DFT results

Si-for-Ni substitution at the Σ9 (221)[1-10] STGB of CsCl-type NiAl, areal solute density 1/0.74 nm⁻² by RPBE (remark: not checked against measurements) → impurity segregation energy at the most favourable site with respect to a substitutional lattice site in bulk NiAl (negative = exothermic) -1.54 eV